First-principles data

Compound  Symmetry  Case  Theory  Calculated bandgap [eV]  measured
ZrFeSb  P63mc  -  HSE06 hybrid DFT  0.00  -
tetragonal Co2GaIr2Mn2Si  P-4m2, tetragonal  -0.75% isotropic strain within the (001) plane  HSE06 hybrid DFT  0.00  -
monoclinic AgAu2CsSe2  C2/m, monoclinic  +0.8% isotropic strain within the (001) plane  r2SCAN meta-GGA  1.88  -
B8 AlP  -  -2.25% isotropic strain within the (11-20) plane  HSE06 hybrid DFT  0.00  unstrained AlP (phase not stated): band gap = 2.5 eV (at 0 or 4 K)